Calculated properties

r²SCAN run on Al-terminated θ-CuAl2(110) / 7 atomic planes of N-terminated rock-salt TaN(111) / Al-terminated θ-CuAl2(110) junction, bottom/middle/top, surface cell ratio 3:7:3, ε_max = 2.1%, in-plane rotation of close-packed rows between adjacent crystals 17° (lower interface), 17° (upper interface) (remark: an idealized interface; a layer is distorted or partly rebuilt) finished: minimum N-Cu distance at the interface between the TaN and the upper CuAl2 = 3.08 angstrom, minimum Ta-Cu distance at the interface between the TaN and the upper CuAl2 = 2.51 angstrom
r²SCAN run on copper (Cu) [Fm-3m, #225], substitutional-interstitial Ni-N pair (Ni on the Cu site), 4.04 Å pair in a 108-site cell, 1 host atom common to both first shells, N–Cu coordination number 6 finished: minimum N-Cu distance = 1.91 angstrom